Q: What does r2SCAN meta-GGA give for Ba3Sc2MoO9 in P-3m1?
A: The phonon cutoff frequency is 791 cm^-1, the mean vibrational frequency is 305 cm^-1, the first-moment Debye temperature is 584 K, the largest phonon band gap is 141 cm^-1, the zero-point energy correction is 56.7 meV per atom and the constant-volume specific heat capacity at 298 K is 0.410 J g⁻¹ K⁻¹.

Q: What does r2SCAN meta-GGA give for EuAl2S4 in Cccm?
A: The phonon cutoff frequency is 525 cm^-1, the mean vibrational frequency is 248 cm^-1, the first-moment Debye temperature is 476 K, the largest phonon band gap is 20 cm^-1, the zero-point energy correction is 46.2 meV per atom and the constant-volume specific heat capacity at 298 K is 0.452 J g⁻¹ K⁻¹.

Q: What does r2SCAN meta-GGA give for Ba₂Ru₃O₈ in C2/m, monoclinic?
A: The phonon cutoff frequency is 637 cm^-1, the frequency of the uppermost LO branch as q → 0 is 637 cm^-1, the mean vibrational frequency is 328 cm^-1, the first-moment Debye temperature is 629 K, the largest phonon band gap is 0 cm^-1 and the zero-point energy correction is 61.0 meV per atom.

Task: estimate the r2SCAN meta-GGA result for zeolite Li-A(BW) (LiAlSiO₄·H₂O).
Answer: phonon cutoff frequency 3691 cm^-1, frequency of the uppermost LO branch as q → 0 3691 cm^-1, mean vibrational frequency 730 cm^-1, first-moment Debye temperature 1400 K, largest phonon band gap 1967 cm^-1 and zero-point energy correction 135.7 meV per atom

Q: What does r2SCAN meta-GGA give for LaIn₃ in Pm3̄m, cubic?
A: The phonon cutoff frequency is 150 cm^-1, the mean vibrational frequency is 90 cm^-1, the first-moment Debye temperature is 173 K, the largest phonon band gap is 8 cm^-1, the zero-point energy correction is 16.8 meV per atom and the constant-volume specific heat capacity at 298 K is 0.203 J g⁻¹ K⁻¹.
Measurements on it find a Debye temperature of 170 K (AuCu3 type, calorimetric, specific heat).

Task: estimate the r2SCAN meta-GGA result for KHC₃O₂ in P2₁/c, monoclinic.
Answer: phonon cutoff frequency 3121 cm^-1, mean vibrational frequency 761 cm^-1, first-moment Debye temperature 1461 K, largest phonon band gap 1471 cm^-1, zero-point energy correction 141.6 meV per atom and constant-volume specific heat capacity at 298 K 0.866 J g⁻¹ K⁻¹

Task: estimate the r2SCAN+rVV10 result for Pb₂CdBr₆ in P3̄, trigonal.
Answer: phonon cutoff frequency 159 cm^-1, frequency of the uppermost LO branch as q → 0 158 cm^-1, mean vibrational frequency 89 cm^-1, first-moment Debye temperature 171 K, largest phonon band gap 0 cm^-1 and zero-point energy correction 16.6 meV per atom

Task: estimate the r2SCAN+rVV10 result for CdIn4Sb4Se in R3m (remark: may be too low, without LO-TO splitting).
Answer: phonon cutoff frequency 211 cm^-1

Task: estimate the r2SCAN meta-GGA result for YPd₂Ga in Pnma, orthorhombic.
Answer: phonon cutoff frequency 241 cm^-1, mean vibrational frequency 132 cm^-1, first-moment Debye temperature 254 K, largest phonon band gap 9 cm^-1, zero-point energy correction 24.6 meV per atom and constant-volume specific heat capacity at 298 K 0.258 J g⁻¹ K⁻¹

Q: What does r2SCAN meta-GGA give for Y₃ONS₂ in C2/m, monoclinic?
A: The phonon cutoff frequency is 690 cm^-1, the frequency of the uppermost LO branch as q → 0 is 689 cm^-1, the mean vibrational frequency is 269 cm^-1, the first-moment Debye temperature is 516 K, the largest phonon band gap is 60 cm^-1 and the zero-point energy correction is 50.0 meV per atom.

Q: What does r2SCAN meta-GGA give for Sr₃Zn₂P₄ in C2/m, monoclinic (remark: may be too low, without LO-TO splitting)?
A: The phonon cutoff frequency is 421 cm^-1.

Task: estimate the r2SCAN meta-GGA result for ordered BaHf₀.₅Ti₀.₅O₃ in P4mm, tetragonal.
Answer: phonon cutoff frequency 802 cm^-1, mean vibrational frequency 301 cm^-1, first-moment Debye temperature 578 K, largest phonon band gap 69 cm^-1, zero-point energy correction 56.0 meV per atom and constant-volume specific heat capacity at 298 K 0.342 J g⁻¹ K⁻¹

Task: estimate the r2SCAN meta-GGA result for Sr₃ZnPdO₆ in R3̄c, rhombohedral.
Answer: phonon cutoff frequency 640 cm^-1, frequency of the uppermost LO branch as q → 0 640 cm^-1, mean vibrational frequency 288 cm^-1, first-moment Debye temperature 552 K, largest phonon band gap 54 cm^-1 and zero-point energy correction 53.5 meV per atom

Q: What does r2SCAN+U give for CaNi2O3(O2) in Pmmn (remark: may be too low, without LO-TO splitting)?
A: The phonon cutoff frequency is 837 cm^-1.

Task: estimate the r2SCAN meta-GGA result for Pd₅Al₃ in Pbam, orthorhombic.
Answer: phonon cutoff frequency 346 cm^-1, mean vibrational frequency 180 cm^-1, first-moment Debye temperature 345 K, largest phonon band gap 29 cm^-1, zero-point energy correction 33.5 meV per atom and constant-volume specific heat capacity at 298 K 0.303 J g⁻¹ K⁻¹

Q: What does r2SCAN meta-GGA give for KTeOF₃ in P4₂/n, tetragonal?
A: The phonon cutoff frequency is 708 cm^-1, the mean vibrational frequency is 251 cm^-1, the first-moment Debye temperature is 482 K, the largest phonon band gap is 106 cm^-1, the zero-point energy correction is 46.8 meV per atom and the constant-volume specific heat capacity at 298 K is 0.535 J g⁻¹ K⁻¹.

Task: estimate the r2SCAN meta-GGA result for La₃PdO₆ in R3̄, rhombohedral.
Answer: phonon cutoff frequency 552 cm^-1, mean vibrational frequency 272 cm^-1, first-moment Debye temperature 522 K, largest phonon band gap 0 cm^-1, zero-point energy correction 50.6 meV per atom and constant-volume specific heat capacity at 298 K 0.342 J g⁻¹ K⁻¹

Q: What does r2SCAN meta-GGA give for Ba₃Bi(BO₃)₃ in R3̄, rhombohedral?
A: The phonon cutoff frequency is 1317 cm^-1, the frequency of the uppermost LO branch as q → 0 is 1317 cm^-1, the mean vibrational frequency is 427 cm^-1, the first-moment Debye temperature is 820 K, the largest phonon band gap is 228 cm^-1 and the zero-point energy correction is 79.5 meV per atom.

Q: What does r2SCAN meta-GGA give for Mg₄TiN₄ in P1̄, triclinic?
A: The phonon cutoff frequency is 823 cm^-1, the frequency of the uppermost LO branch as q → 0 is 823 cm^-1, the mean vibrational frequency is 401 cm^-1, the first-moment Debye temperature is 770 K, the largest phonon band gap is 0 cm^-1 and the zero-point energy correction is 74.7 meV per atom.

Q: What does r2SCAN+U give for Zn₂CoWO₆ in R3, rhombohedral?
A: The phonon cutoff frequency is 841 cm^-1, the frequency of the uppermost LO branch as q → 0 is 838 cm^-1, the mean vibrational frequency is 340 cm^-1, the first-moment Debye temperature is 652 K, the largest phonon band gap is 69 cm^-1 and the zero-point energy correction is 63.2 meV per atom.

Task: estimate the r2SCAN meta-GGA result for ordered Na₀.₂₅Li₀.₇₅NH₂ in I4̄, tetragonal.
Answer: phonon cutoff frequency 3489 cm^-1, mean vibrational frequency 974 cm^-1, first-moment Debye temperature 1868 K, largest phonon band gap 1812 cm^-1, zero-point energy correction 181.1 meV per atom and constant-volume specific heat capacity at 298 K 2.13 J g⁻¹ K⁻¹

Q: What does r2SCAN+rVV10 give for K2TeS3 in P21/c?
A: The phonon cutoff frequency is 376 cm^-1, the frequency of the uppermost LO branch as q → 0 is 375 cm^-1, the mean vibrational frequency is 159 cm^-1, the first-moment Debye temperature is 305 K, the largest phonon band gap is 103 cm^-1 and the zero-point energy correction is 29.6 meV per atom.

Task: estimate the r2SCAN meta-GGA result for Sn(SeO₃)₂ in P2₁/c, monoclinic.
Answer: phonon cutoff frequency 898 cm^-1, frequency of the uppermost LO branch as q → 0 896 cm^-1, mean vibrational frequency 372 cm^-1, first-moment Debye temperature 714 K, largest phonon band gap 101 cm^-1 and zero-point energy correction 69.2 meV per atom

Task: estimate the r2SCAN meta-GGA result for Zn4B2S6O25 in P-3.
Answer: phonon cutoff frequency 1480 cm^-1, frequency of the uppermost LO branch as q → 0 1477 cm^-1, mean vibrational frequency 537 cm^-1, first-moment Debye temperature 1030 K, largest phonon band gap 134 cm^-1 and zero-point energy correction 99.9 meV per atom

Task: estimate the r2SCAN meta-GGA result for Sr2Ir(OH)8 in P21/c.
Answer: phonon cutoff frequency 3762 cm^-1, mean vibrational frequency 897 cm^-1, first-moment Debye temperature 1721 K, largest phonon band gap 1614 cm^-1, zero-point energy correction 166.8 meV per atom and constant-volume specific heat capacity at 298 K 0.539 J g⁻¹ K⁻¹

Q: What does r2SCAN meta-GGA give for Mg4GeSi in R-3m?
A: The phonon cutoff frequency is 349 cm^-1, the frequency of the uppermost LO branch as q → 0 is 335 cm^-1, the mean vibrational frequency is 213 cm^-1, the first-moment Debye temperature is 409 K, the largest phonon band gap is 0 cm^-1 and the zero-point energy correction is 39.7 meV per atom.

Task: estimate the r2SCAN meta-GGA result for ordered Cs₀.₇₅Li₀.₂₅F in C2/m, monoclinic.
Answer: phonon cutoff frequency 558 cm^-1, mean vibrational frequency 169 cm^-1, first-moment Debye temperature 325 K, largest phonon band gap 98 cm^-1, zero-point energy correction 31.5 meV per atom and constant-volume specific heat capacity at 298 K 0.382 J g⁻¹ K⁻¹

Q: What does r2SCAN+rVV10 give for RbAs in P2₁2₁2₁, orthorhombic?
A: The phonon cutoff frequency is 213 cm^-1, the frequency of the uppermost LO branch as q → 0 is 211 cm^-1, the mean vibrational frequency is 102 cm^-1, the first-moment Debye temperature is 196 K, the largest phonon band gap is 37 cm^-1 and the zero-point energy correction is 19.0 meV per atom.

Q: What does r2SCAN+U give for InTiF₆ in P1̄, triclinic?
A: The phonon cutoff frequency is 659 cm^-1, the frequency of the uppermost LO branch as q → 0 is 659 cm^-1, the mean vibrational frequency is 273 cm^-1, the first-moment Debye temperature is 523 K, the largest phonon band gap is 30 cm^-1 and the zero-point energy correction is 50.7 meV per atom.

Q: What does r2SCAN meta-GGA give for Sr₂Ge in Fm3̄m, cubic?
A: The phonon cutoff frequency is 162 cm^-1, the frequency of the uppermost LO branch as q → 0 is 162 cm^-1, the mean vibrational frequency is 102 cm^-1, the first-moment Debye temperature is 197 K, the largest phonon band gap is 0 cm^-1 and the zero-point energy correction is 19.1 meV per atom.

Task: estimate the r2SCAN meta-GGA result for SrGeWO6 in P312.
Answer: phonon cutoff frequency 809 cm^-1, mean vibrational frequency 376 cm^-1, first-moment Debye temperature 721 K, largest phonon band gap 65 cm^-1, zero-point energy correction 69.9 meV per atom and constant-volume specific heat capacity at 298 K 0.378 J g⁻¹ K⁻¹

Q: What does r2SCAN meta-GGA give for Tl₂B₁₂H₁₂ in Fm3̄, cubic?
A: The phonon cutoff frequency is 2578 cm^-1, the mean vibrational frequency is 961 cm^-1, the first-moment Debye temperature is 1843 K, the largest phonon band gap is 1443 cm^-1, the zero-point energy correction is 178.7 meV per atom and the constant-volume specific heat capacity at 298 K is 0.454 J g⁻¹ K⁻¹.